PBEsol on HSE06 geometries run on zircon (ZrSiO₄), defect pair of an O-site vacancy and N on the O site (VO–NO), charge 0, spin 1/2, about Cs symmetry, nucleus: Zr with 7 O at 2.06 to 2.24 Å, 3.76 Å from the atom with the most spin (remark: this charge is never the stable one; the isotropic part is numerically unsure by about 3 MHz; the isotropic part lacks core polarization) finished: isotropic ⁹¹Zr hyperfine coupling a = -25.6 MHz
r²SCAN molecular dynamics run on Si(100)-(2×1), with one Br on each dimer atom, one impact of a neutral 25 eV Br atom, incident along the normal, aimed at a point 0.1 Å from the highest Si atom, on a line that passes 0.77 Å from Br 2.1 Å above the top and 0.10 Å from Si at the top, slab at 0 K, depths below the host's highest atom, negative above it (remark: one trajectory, not a mean) finished: gain in potential energy (at 47.8 fs) = 2.85 eV, gain in potential energy (at 63.9 fs) = 2.45 eV, gain in potential energy (at 160.2 fs) = 14.23 eV, gain in potential energy (at 285.5 fs) = 11.55 eV, gain in potential energy (at 369.5 fs) = 11.99 eV, gain in potential energy (at 495.2 fs) = 10.85 eV
HSE06 (partly with r²SCAN force constants) + T-matrix and Boltzmann transport run on zinc-blende ZnSe (F-43m), Ge on Zn's site, neutral, 1e20 defects/cm³, 300 K, relaxation-time approximation (remark: the same calculation in r2SCAN missed its lab check; from a small supercell, whose images affect the defect strongly) finished: phonon frequency (below which 50% of the heat is carried) = 1.9 THz, phonon mean free path (below which 50% of the heat is carried) = 60 nm
DD-PBE0 on HSE06 geometries run on monoclinic HfO₂ (P2₁/c, no. 14), defect pair of W on the Hf site and Si on the Hf site (WHf–SiHf), charge 0, spin 1, about C1 symmetry, nucleus: W with 7 O at 2.03 to 2.36 Å, part of the defect and with the most spin finished: net spin on the atom (in its Voronoi cell) = 1.518 electrons
HSE06 run on β-SiC, defect pair of Al on the Si site and Al on the Si site (AlSi–AlSi), ground-state structure at each charge state q (remark: the pair may not be bound; not checked against measurements) finished: transition level above the valence band top at a hydrostatic volume change of -1.5% (-1/-2) = 0.906 eV, transition level above the valence band top at a hydrostatic volume change of +1.5% (-1/-2) = 0.887 eV, transition level above the valence band top at -2% biaxial strain in the (001) plane in the most favourable orientation (-1/-2) = 0.935 eV, transition level above the valence band top at +2% biaxial strain in the (001) plane in the most favourable orientation (-1/-2) = 0.783 eV, transition level above the valence band top at -1% strain under uniaxial stress along [110] in the most favourable orientation (-1/-2) = 0.904 eV, transition level above the valence band top at +1% strain under uniaxial stress along [110] in the most favourable orientation (-1/-2) = 0.868 eV
r²SCAN+rVV10 run on NH₂/GaN(0001), H on 3/4 of the outermost Ga atoms, adsorbed as the whole molecule, 0.95 per square nanometre (remark: the slab has an unscreened polarization field; at best metastable, as a reacted form is lower in r2SCAN+rVV10) finished: deformation energy of the surface = 0.28 eV, deformation energy of the adsorbate = 0.06 eV, interaction energy of the deformed adsorbate and surface = -2.12 eV, nonlocal dispersion term of the adsorption energy = -0.15 eV, zero-point energy change on adsorption = 0.13 eV, highest harmonic wavenumber of the adsorbate = 3555 cm-1
optB88-vdW//rev-vdW-DF2 run on the reaction SiH3Cl* → SiH3* + Cl* on Ni-terminated δ-Ni2Si(100) (axes b < a < c) precovered with 2.9 CH2CHCH2 per nm², 1.05 nm² cell (remark: not checked against measurements; the layer rearranges into a higher form than its reference, and a lower one may exist) finished: reaction energy (each species adsorbed separately) = -0.24 eV
harmonic transition-state theory on RPBE//rev-vdW-DF2 run on HCN* → CH* + N*, Al/Cu-terminated θ-CuAl₂(101) (remark: the surface itself rearranges) finished: log10 of the forward rate constant in s⁻¹ (200 °C) = 3.0, log10 of the forward rate constant in s⁻¹ (300 °C) = 4.8, log10 of the forward rate constant in s⁻¹ (400 °C) = 6.0, log10 of the backward rate constant in s⁻¹ (300 °C, per site at unit coverages) = 1.2, log10 of the reaction probability per collision from the gas (300 °C) = -7.1
r2SCAN run on θ-Al2O3 (C2/m), Hf on Al's site next to interstitial H, charge 0, Cs symmetry, local vibrational mode: the highest of 3 finished: harmonic wavenumber = 1697 cm-1, harmonic wavenumber (100-site cell, one k-point) = 1721 cm-1, harmonic wavenumber (D in place of the defect's H) = 1225 cm-1
RPBE//rev-vdW-DF2 run on H₂O(ad) on a Mo(110) slab preloaded with 2.3 C5H4Et groups per nm², periodic surface cell of 1.75 square nanometres (remark: the same calculation in rev-vdW-DF2 missed its lab check on clean surfaces; the clean surface's cell may differ in width) finished: change in adsorption energy from the clean surface (positive if weaker) = 0.68 eV
HSE06 run on cubic diamond (C), substitutional Rh (RhC), charge state 0, total spin 1/2, approximate point group C3v finished: net spin on all the C atoms = 0.71 electrons, net spin on all the Rh atoms = 0.29 electrons
LDA run on a (001) superlattice of perovskite SrTiO3 and SrZrO3, 3 and 1 cation planes in turn, stress-free, space group Pc, pseudocubic axes a ≤ b (remark: not checked against measurements; the cell is polar, so this may be a frozen ferroelectric's response; its symmetry isn't settled; omits the quantum motion that keeps real SrTiO3 non-polar) finished: ionic polarization from formal charges = 10.6 μC/cm²
HSE06 on r²SCAN geometries run on heavily tellurium-doped GaAlAs₂ (P-4m2) with 6.25% arsenic-site substitution (1.4×10²¹ cm⁻³), atomically ordered alloy, neutral dopants on a regular lattice, r2SCAN cell of the dopant-free crystal, SOC off (remark: this method missed its lab check; the sampled k-points may miss some valleys) finished: Fermi level above the valence band edge = 2.340 eV, rise of the absorption edge = 0.487 eV, optical effective mass of the electrons = 0.358 m_e, unscreened plasma energy = 2.30 eV
r2SCAN run on Cr at the Mo/β-Si₃N₄ coincidence phase boundary, (110) plane of Mo against (0001) plane of β-Si₃N₄, one solute per 1.05 nm² of interface, lattice-matched at 15:2 surface cells with a 19.5° twist, mismatch strain of 3.6% and 1.5% taken up by Si₃N₄ (remark: this method missed its lab check; an idealized interface, with no sites tried inside the Si3N4; the fracture surfaces are metastable; the parted face has a broken bond, near which the guest sits; includes a transfer of charge that parted faces wouldn't have) finished: Rice-Wang change in the work of separation per solute atom (negative if embrittling) (solute on the Si3N4 fracture surface) = -1.87 eV, change in the work of separation per area (solute on the Si3N4 fracture surface) = -0.28 J/m²
PBEsol on HSE06 geometries run on InGaZnO₄ (P2/m, no. 10), W on the Ga site (WGa), Ga and Zn ordered in rows, charge +2, spin 1/2, about Cs symmetry, nucleus: W with 5 O at 1.84 to 2.11 Å, part of the defect and with the most spin (remark: transition-metal guests' couplings missed their lab check; sensitive to the k-mesh; the orbital term is left out, and may be large; the isotropic part lacks core polarization) finished: axial ¹⁸³W hyperfine coupling b (A∥ = a + 2b) = -25.7 MHz
r²SCAN-D4/SMD//B3LYP-D4 run on the aqueous oxidation of the Si-H bond of Si(SiH3)3-H (a cluster model of silicon) by HOCl, 3 further explicit waters, etchant at 1 mol/L, one-step oxidation (remark: this method missed its lab check; the change with temperature is unreliable; another saddle is lower in this method; only the oxidant's O transfer was searched, and its Cl transfer may be much faster) finished: log10 of the Eyring rate per bond in s⁻¹ (80 °C, 1 mol/L of etchant) = -1.0